Computed values

crystal	system	theory	remark	result
the reaction Ru(Me-amd)2(CO)2* + O* → Ru(CH3NC(CH3)NCH2)(Me-amd)(CO)2* + OH* on Ru(0001) precovered with 7.5 O per nm²	1.59 nm² cell, Me-amd: N,N'-dimethylacetamidinate	harmonic transition-state theory on RPBE//rev-vdW-DF2	may be too fast, as any rise to the separated fragments isn't counted	log10 of the forward rate constant in s⁻¹ (200 °C, per site at unit coverages) -5.4; log10 of the forward rate constant in s⁻¹ (300 °C, per site at unit coverages) -2.3; log10 of the forward rate constant in s⁻¹ (400 °C, per site at unit coverages) 0.0
*AlCl3F → *AlCl3 + *F on the Al/Ru-terminated RuAl(110) facet	-	harmonic transition-state theory on optB88-vdW//rev-vdW-DF2	the same calculation in rev-vdW-DF2 missed its lab check on barriers; DFT didn't follow the whole path	log10 of the forward rate constant in s⁻¹ (200 °C) 4.6; log10 of the forward rate constant in s⁻¹ (300 °C) 6.0; log10 of the forward rate constant in s⁻¹ (400 °C) 7.1; log10 of the backward rate constant in s⁻¹ (300 °C, per site at unit coverages) 8.1
dissociation of Ir(acac)2* into Ir(acac)* and acac* on the Ir(100) surface	acac: acetylacetonate	harmonic transition-state theory on rev-vdW-DF2	this method missed its lab check on barriers; the barrier may be far too high, as the path may not begin at the reactant's lowest pose	log10 of the forward rate constant in s⁻¹ (200 °C) 4.5; log10 of the forward rate constant in s⁻¹ (300 °C) 6.0; log10 of the forward rate constant in s⁻¹ (400 °C) 7.0; log10 of the backward rate constant in s⁻¹ (300 °C, per site at unit coverages) 3.4
(CH3)3CN ligand loss, Mo((CH3)3CN)2(N(CH3)2)2* → Mo((CH3)3CN)(N(CH3)2)2* + (CH3)3CN*, on the (321) surface of molybdenum carrying 5.4 preadsorbed CH3 per nm²	in-plane cell area 1.67 nm²	harmonic transition-state theory on optB88-vdW//rev-vdW-DF2	the same calculation in rev-vdW-DF2 missed its lab check on clean surfaces' barriers; the layer rearranges into a higher form than its reference, and a lower one may exist; an adsorbed state may be short-lived; the barrier may be far too high, as the path may not begin at the reactant's lowest pose; the search may have missed a lower arrangement of the layer; no saddle was found on the path; may be too fast, as any rise to the separated fragments isn't counted	log10 of the forward rate constant in s⁻¹ (200 °C) 4.7; log10 of the forward rate constant in s⁻¹ (300 °C) 6.0; log10 of the forward rate constant in s⁻¹ (400 °C) 7.0
reaction Rh(C2H4)2(acac)* → Rh(CH3C(O)CHC(CH2)O)(C2H4)2* + H* on Rh(111) precovered with 10.2 Si per nm²	1.57 nm² cell, acac: acetylacetonate	harmonic transition-state theory on RPBE//rev-vdW-DF2	the surface itself rearranges; a bond is so stretched that an adsorbate may be little more than its pieces; an adsorbed state may be short-lived; may be too fast, as any rise to the separated fragments isn't counted	log10 of the forward rate constant in s⁻¹ (200 °C) 1.9; log10 of the forward rate constant in s⁻¹ (300 °C) 3.8; log10 of the forward rate constant in s⁻¹ (400 °C) 5.2
reaction Ti(N(CH3)2)3(Cp)* → Ti(N(CH3)2)3* + (Cp)* on Si-terminated C54-TiSi2(111) precovered with 7.7 CH3 per nm²	in-plane cell area 1.82 nm²	harmonic transition-state theory on r²SCAN+rVV10//rev-vdW-DF2	the same calculation in rev-vdW-DF2 missed its lab check on clean surfaces' barriers; the surface itself rearranges; an adsorbed state may be short-lived; only an estimate, as no saddle converged; may be too fast, as any rise to the separated fragments isn't counted	log10 of the forward rate constant in s⁻¹ (200 °C) -10.3; log10 of the forward rate constant in s⁻¹ (300 °C) -6.1; log10 of the forward rate constant in s⁻¹ (400 °C) -3.1
adsorbed AlH(CH3)Cl splitting into adsorbed AlHCl and CH3 on θ-CuAl2(101) (Al/Cu-terminated)	-	harmonic transition-state theory on optB88-vdW//rev-vdW-DF2	the same calculation in rev-vdW-DF2 missed its lab check on barriers	log10 of the forward rate constant in s⁻¹ (200 °C) 6.6; log10 of the forward rate constant in s⁻¹ (300 °C) 7.7; log10 of the forward rate constant in s⁻¹ (400 °C) 8.4; log10 of the backward rate constant in s⁻¹ (300 °C, per site at unit coverages) 8.6; log10 of the reaction probability per collision from the gas (300 °C) 0.0
MoSi2(110) surface step MoOI3(a) → MoOI2(a) + I(a) (tetragonal phase, Mo/Si-terminated)	-	harmonic transition-state theory on RPBE//rev-vdW-DF2	-	log10 of the forward rate constant in s⁻¹ (200 °C) 10.2; log10 of the forward rate constant in s⁻¹ (300 °C) 10.6; log10 of the forward rate constant in s⁻¹ (400 °C) 10.9; log10 of the backward rate constant in s⁻¹ (300 °C, per site at unit coverages) 12.2